- CuHg2InSe4 (I-4), +1% biaxial strain in the (001) plane, other dimensions held: DFT-PBEsol frequency of the lowest Γ-point optical mode (negative values denote imaginary frequencies) 31.05 1/cm
- Sn2Cu2AuAg3 (Amm2, no. 38): DFT-PBEsol frequency of the lowest Γ-point optical mode (negative values denote imaginary frequencies) 52.85 1/cm, electron-phonon coupling strength λ 0.444, electron mean free path at room temperature 9.074 nm
- BaHfAs2O8 (P-3): DFT-PBEsol frequency of the lowest Γ-point optical mode (negative values denote imaginary frequencies) 39.25 1/cm, mean clamped-ion dielectric constant 3.407, long-wavelength index of refraction (isotropic average) 1.846, optical anisotropy Δn (n_e − n_o) -0.013
- HgPb2Mg3S6 (P3m1, no. 156), lattice parameters set to Mg3Cd2HgS6 values: PET-OMat-S (machine-learned potential) frequency of the lowest Γ-point optical mode (negative values denote imaginary frequencies) -30.46 1/cm
- Ir2CoScB2 (Cccm, no. 66), (010)-plane biaxial strain: +2%: DFT-PBEsol frequency of the lowest Γ-point optical mode (negative values denote imaginary frequencies) -81.16 1/cm
- CrCdF6 (R-3, no. 148), lattice parameters set to ZnCrF6 values: hybrid DFT (HSE06) frequency of the lowest Γ-point optical mode (negative values denote imaginary frequencies) 124.6 1/cm
- LuNaTe2 (P-3m1, no. 164): PET-OMat-S (machine-learned potential) frequency of the lowest Γ-point optical mode (negative values denote imaginary frequencies) 82.68 1/cm, Tr(κ_L)/3 at room temperature 1.515 W/m·K, lattice thermal conductivity κ_⊥ (normal to c) at room temperature 1.893 W/m·K, lattice thermal conductivity parallel to c (300 K) 0.758 W/m·K, isotopically pure lattice thermal conductivity κ_pure at room temperature, averaged over x, y and z 1.522 W/m·K
- Ta2Ca3O8 (R-3m, no. 166): DFT-PBEsol frequency of the lowest Γ-point optical mode (negative values denote imaginary frequencies) -83.37 1/cm, mean clamped-ion dielectric constant 3.692, long-wavelength index of refraction (isotropic average) 1.921, optical anisotropy Δn (n_e − n_o) 0.042
- Au8Pt2NbTa (C2/m, no. 12), lattice parameters set to TaNbPt2Pd8 values: PET-OMat-S (machine-learned potential) frequency of the lowest Γ-point optical mode (negative values denote imaginary frequencies) 69.28 1/cm
- ordered CaS0.5Te0.5 (R3m, no. 160): DFT-PBEsol frequency of the lowest Γ-point optical mode (negative values denote imaginary frequencies) 31.72 1/cm
- orthorhombic CuGeO3 (Pmma), -1% biaxial strain in the (001) plane: MACE-MPA-0+D3(BJ) (machine-learned potential) (remark: not the ground state) frequency of the lowest Γ-point optical mode (negative values denote imaginary frequencies) 60.34 1/cm
- Sn2NiRuNb2 (I-42d, no. 122): DFT-PBEsol frequency of the lowest Γ-point optical mode (negative values denote imaginary frequencies) 96.05 1/cm
- AlIn3As2Sb2 (Cmm2, no. 35): SevenNet-l3i5 (machine-learned potential) frequency of the lowest Γ-point optical mode (negative values denote imaginary frequencies) 41.39 1/cm
- TaCu3 (Pm-3m): DFT-PBEsol frequency of the lowest Γ-point optical mode (negative values denote imaginary frequencies) 109.8 1/cm
- hexagonal-diamond germanium (P63/mmc, no. 194), (11-20) biaxial strain, ε_∥ = +2.4%, ε_⊥ = 0: GFN1-xTB (tight binding) frequency of the lowest Γ-point optical mode (negative values denote imaginary frequencies) 53.84 1/cm
- Ag2Al2S2TeSe (P1): PET-OMAD-S (machine-learned potential) frequency of the lowest Γ-point optical mode (negative values denote imaginary frequencies) 30.86 1/cm